First-principles data

We ran DD-PBE0 on a substitutional nitrogen impurity (N_O) in low-density (5.24 g cm⁻³) amorphous InGaZnO4 (at an O position whose bonds measured 1.86 and 1.90 Å to Ga and 2.03 and 2.27 Å to Zn before the defect was created) (remark: a learned potential made the glass; not checked against measurements, and a related check on crystals missed; a single hole may be bound too weakly; one site in one model; includes a lasting rearrangement of the glass) and found that its effective correlation energy U is 0.30 eV.